Computed values

* TiCr₅P₃ (P2₁/m, monoclinic): r2SCAN volume 12.8 Å³ per atom
* MgCoIrGa (F4̄3m, cubic): r2SCAN mean Bader basin volume (Mg) 4.8 Å³, mean Bader basin volume (Co) 13.8 Å³, mean Bader basin volume (Ir) 23.5 Å³, mean Bader basin volume (Ga) 12.2 Å³
* IrNb₄S₈ (P6₃/mmc, hexagonal): r2SCAN mean interband ε2 from 800 to 2500 nm 13
* BaLaAlO4 (P212121): r2SCAN electron density of states mass 3.4 m_e, effective density of conduction states at 300 K 1.5e+20 per cm³, distance to the next conduction band 0.05 eV, hole mass 4.2 m_e, hole density of states mass 11 m_e, effective density of valence states at 300 K 8.9e+20 per cm³